Simulation summary

We ran HSE06 on Ga vacancy in GaAlO3 (R32) (remark: further charges may be stable) and found that its transition level ε(-1/-2) measured from the VBM is 1.77 eV, its transition level ε(-1/-2) measured down from the CBM is 4.26 eV, its transition level ε(-2/-3) measured from the VBM is 2.08 eV and its transition level ε(-2/-3) measured down from the CBM is 3.95 eV. We ran r2SCAN with HSE06 band edges on a vacant selenium site in Zn5Se4S (No. 160) (site 3a at 0 0 0.95) (remark: further charges may be stable) and found that its transition level ε(+2/0) measured from the VBM is 1.28 eV, its transition level ε(+2/0) measured down from the CBM is 1.18 eV, its transition level ε(0/-2) measured from the VBM is 2.22 eV and its transition level ε(0/-2) measured down from the CBM is 0.23 eV. We ran DD-RSH-CAM on interstitial calcium in SrCaSi (No. 62) and found that its transition level ε(+2/+1) measured from the VBM is 0.78 eV, its transition level ε(+2/+1) measured down from the CBM is 0.03 eV, its transition level ε(+1/0) measured from the VBM is 0.81 eV and its transition level ε(+1/0) measured down from the CBM is 0.00 eV. We ran r2SCAN with HSE06 band edges on lanthanum incorporated on the strontium sublattice in Ba3SrO4 (No. 65) (remark: further charges may be stable) and found that its transition level ε(+1/0) measured from the VBM is 3.40 eV and its transition level ε(+1/0) measured down from the CBM is 0.00 eV. When a pair made of magnesium incorporated on the aluminum sublattice and magnesium incorporated on the aluminum sublattice in aluminum nitride is calculated with PBE0, the transition level ε(+1/0) measured from the VBM is 0.40 eV, the transition level ε(0/-1) measured from the VBM is 0.88 eV and the transition level ε(-1/-2) measured from the VBM is 1.96 eV. When Mo on Bi's site in Bi10Mo3O24 (C2) (site 4c at 0.24 0.48 0.81) is calculated with DD-RSH-CAM (remark: From another starting structure this defect rearranged the whole cell, so a lower form exists, its energies are upper limits, and its levels may be wrong), the transition level ε(-1/-2) measured from the VBM is 3.73 eV and the transition level ε(-1/-2) measured down from the CBM is 0.85 eV. When praseodymium incorporated on the cadmium sublattice in Cu2CdSnTeSe3 (No. 8) is calculated with r2SCAN+rVV10 with HSE06 band edges (remark: 4f levels left out), the transition level ε(+1/0) measured from the VBM is 0.59 eV and the transition level ε(+1/0) measured down from the CBM is 0.01 eV. We ran DD-RSH-CAM on lutetium on the barium site in Ba3Lu4O9 (No. 155) (remark: The perfect crystal gains by a distortion that a defect or a carrier set off in another calculation, so it is probably unstable at 0 K, and these numbers are for the undistorted form; From another starting structure this defect rearranged the whole cell, so a lower form exists, its energies are upper limits, and its levels may be wrong) and found that its transition level ε(+1/0) measured from the VBM is 5.04 eV and its transition level ε(+1/0) measured down from the CBM is 0.95 eV. We ran r2SCAN with HSE06 band edges on calcium on the barium site in Ba2Ca(BO3)2 (No. 12) and found that its transition level ε(+1/0) measured from the VBM is 0.95 eV, its transition level ε(+1/0) measured down from the CBM is 4.94 eV, its transition level ε(0/-2) measured from the VBM is 5.38 eV and its transition level ε(0/-2) measured down from the CBM is 0.52 eV. When a vacant oxygen site in La3AgO6 (No. 10) (site 2l at 0.5 0.25 0.5) is calculated with HSE06 (remark: further charges may be stable), the transition level ε(+2/+1) measured from the VBM is 1.77 eV and the transition level ε(+2/+1) measured down from the CBM is 0.69 eV. When a vacant oxygen site in C16H15NO3S2 (No. 2) (site 2i at 0.31 0.59 0.28) is calculated with r2SCAN+rVV10 with HSE06 band edges, the transition level ε(0/-1) measured from the VBM is 2.87 eV and the transition level ε(0/-1) measured down from the CBM is 0.48 eV. When lithium incorporated on the cadmium sublattice in CdZn4Te4S (No. 44) is calculated with r2SCAN+rVV10 with HSE06 band edges, the transition level ε(0/-1) measured from the VBM is 0.05 eV and the transition level ε(0/-1) measured down from the CBM is 1.97 eV. We ran HSE06 on aluminum incorporated on the zinc sublattice in Zn3TeSe2 (No. 9) (site 4a at 0 0.08 0) and found that its transition level ε(+1/0) measured from the VBM is 2.25 eV and its transition level ε(+1/0) measured down from the CBM is 0.02 eV. We ran r2SCAN with HSE06 band edges on a vacant aluminum site in ZnAlAsS (No. 160) and found that its transition level ε(0/-1) measured from the VBM is 0.68 eV, its transition level ε(0/-1) measured down from the CBM is 1.59 eV, its transition level ε(-2/-3) measured from the VBM is 1.90 eV and its transition level ε(-2/-3) measured down from the CBM is 0.37 eV. We ran HSE06 on interstitial H in Ag2InAlTe4 (I-4) and found that its transition level ε(+1/-1) measured from the VBM is 0.88 eV and its transition level ε(+1/-1) measured down from the CBM is 0.65 eV. We ran r2SCAN+rVV10 with HSE06 band edges on Hg vacancy in Ag2HgGeTe2S2 (C2) and found that its transition level ε(0/-2) measured from the VBM is 0.57 eV and its transition level ε(0/-2) measured down from the CBM is 0.29 eV. We ran r2SCAN with HSE06 band edges on selenium on the fluorine site in lanthanum fluoride selenide (No. 194) and found that its transition level ε(+3/+2) measured from the VBM is 0.50 eV, its transition level ε(+3/+2) measured down from the CBM is 2.12 eV, its transition level ε(+2/+1) measured from the VBM is 0.60 eV, its transition level ε(+2/+1) measured down from the CBM is 2.02 eV, its transition level ε(+1/-1) measured from the VBM is 1.47 eV and its transition level ε(+1/-1) measured down from the CBM is 1.15 eV. When magnesium incorporated on the aluminum sublattice in wurtzite aluminum arsenide (No. 186) is calculated with DD-RSH-CAM, the transition level ε(0/-1) measured from the VBM is 0.09 eV and the transition level ε(0/-1) measured down from the CBM is 2.44 eV. When nitrogen incorporated on the oxygen sublattice in Y6TeO12 (No. 148) (site 18f at 0.04 0.18 0.89) is calculated with HSE06, the transition level ε(+1/0) measured from the VBM is 1.04 eV, the transition level ε(+1/0) measured down from the CBM is 3.71 eV, the transition level ε(0/-1) measured from the VBM is 2.01 eV and the transition level ε(0/-1) measured down from the CBM is 2.74 eV. We ran HSE06 on germanium incorporated on the antimony sublattice in Ca2AuSb (No. 225) and found that its transition level ε(0/-1) measured from the VBM is 0.00 eV and its transition level ε(0/-1) measured down from the CBM is 0.36 eV. When P vacancy in RbNaZn2P2 (P-3m1) is calculated with DD-RSH-CAM (remark: further charges may be stable), the transition level ε(0/-2) measured from the VBM is 1.63 eV and the transition level ε(0/-2) measured down from the CBM is 0.19 eV. We ran PBE0 on a pair made of fluorine incorporated on the oxygen sublattice and a vacant hafnium site in monoclinic hafnia (No. 14) (remark: the host may rearrange around F_O–v_Hf(+1); the host may rearrange around F_O–v_Hf(0)) and found that its transition level ε(+1/0) measured from the VBM is 1.50 eV. We ran HSE06 on a vacant zinc site in ZnZrNb2O8 (No. 3) and found that its transition level ε(+1/-2) measured from the VBM is 1.37 eV and its transition level ε(+1/-2) measured down from the CBM is 3.48 eV. When a vacant gallium site in Ga5As3Se3 (No. 25) (site 1a at 0 0 0) is calculated with r2SCAN+rVV10 with HSE06 band edges (remark: further charges may be stable), the transition level ε(+1/-3) measured from the VBM is 0.39 eV and the transition level ε(+1/-3) measured down from the CBM is 1.08 eV. When calcium on the hafnium site in Ca6HfO8 (No. 225) is calculated with r2SCAN with HSE06 band edges (remark: further charges may be stable), the transition level ε(-1/-2) measured from the VBM is 1.97 eV and the transition level ε(-1/-2) measured down from the CBM is 3.88 eV. When silicon incorporated on the vanadium sublattice in zircon scandium vanadate is calculated with r2SCAN with HSE06 band edges (remark: further charges may be stable), the transition level ε(0/-1) measured from the VBM is 1.06 eV and the transition level ε(0/-1) measured down from the CBM is 3.10 eV. We ran HSE06 on Dy on Tb's site in Cs3Tb2DyS6 (C2/m) (remark: 4f levels left out) and found that its transition level ε(+2/0) measured from the VBM is 0.04 eV and its transition level ε(+2/0) measured down from the CBM is 2.95 eV. When Al on Be's site in CdBeTe2 (I-42d) is calculated with r2SCAN+rVV10 with HSE06 band edges, the transition level ε(+1/-1) measured from the VBM is 2.25 eV and the transition level ε(+1/-1) measured down from the CBM is 0.48 eV. When interstitial yttrium in KLYF (No. 14) is calculated with HSE06, the transition level ε(0/-3) measured from the VBM is 9.45 eV and the transition level ε(0/-3) measured down from the CBM is 0.11 eV. When a vacant oxygen site in Ba3SrTi4O12 (No. 107) (site 8c at 0.25 0.25 0.48) is calculated with r2SCAN with HSE06 band edges (remark: further charges may be stable; By its imaginary polar vibration the perfect crystal would distort at 0 K, and these numbers are for the undistorted form), the transition level ε(+2/+1) measured from the VBM is 3.26 eV and the transition level ε(+2/+1) measured down from the CBM is 0.07 eV. We ran r2SCAN with HSE06 band edges on V on Mg's site in Mg2NF (I41/amd) and found that its transition level ε(+3/+2) measured from the VBM is 0.53 eV, its transition level ε(+3/+2) measured down from the CBM is 3.08 eV, its transition level ε(+2/+1) measured from the VBM is 2.02 eV, its transition level ε(+2/+1) measured down from the CBM is 1.58 eV, its transition level ε(+1/0) measured from the VBM is 2.64 eV and its transition level ε(+1/0) measured down from the CBM is 0.96 eV. When a vacant cadmium site in Cu2CdGeSe2S2 (No. 42) is calculated with r2SCAN with HSE06 band edges, the transition level ε(0/-1) measured from the VBM is 0.05 eV, the transition level ε(0/-1) measured down from the CBM is 1.17 eV, the transition level ε(-1/-2) measured from the VBM is 0.21 eV and the transition level ε(-1/-2) measured down from the CBM is 1.01 eV.